Q: What does HSE06@PBE give for PbZrO$_2$Se (space group P4/mmm) (P = 10 GPa)?
A: The calculated bandgap is 1.25 eV.

Task: estimate the GFN1-xTB (tight binding) result for LiC$_{12}$ (space group P6/mmm) (-1.2% [1-100] uniaxial strain).
Answer: density of states N(E) averaged over approximately E$_F$ ± 0.4 eV 0.109 states/eV per atom, E$_{strain}$ 3.653 meV/atom and σ (uniaxial, tension positive) -11.63 GPa

Task: estimate the DFT-r2SCAN result for MnInGaO4 (space group R3m) (remark: not the ground state).
Answer: density of states N(E) averaged over approximately E$_F$ ± 0.2 eV 0.062 states/eV per atom, electron spin polarization in an energy window around E$_F$ 75.33 % and largest on-site spin moment 4.008 μB

Q: What does DFT-PBEsol give for TaWO$_4$ (space group I-4m2)?
A: The mean atomic volume is 11.1 Å3/atom.

Task: estimate the LAK result for Ba$_2$BiTaO$_6$ (space group P4/mmm).
Answer: density of states N(E) averaged over approximately E$_F$ ± 0.2 eV 0.084 states/eV per atom

Task: estimate the PET-MAD-S 1.6 (machine-learned potential) result for Ti$_2$CSn MAX phase (space group P6$_3$/mmc).
Answer: mean atomic volume 15.0 Å3/atom

Q: What does DFT-PBE give for a free-standing 2D crystal of MoTe$_2$ (molybdenum ditelluride)?
A: The density of states N(E) averaged over approximately E$_F$ ± 0.2 eV is 0.244 states/eV per atom.

Q: What does DFT-PBEsol give for ordered CuIn$_{0.5}$Ga$_{0.5}$Te$_2$ (space group I-4) (-1.5% [001] uniaxial strain)?
A: The mean transverse strain ε$_{trans}$ is 0.570 %.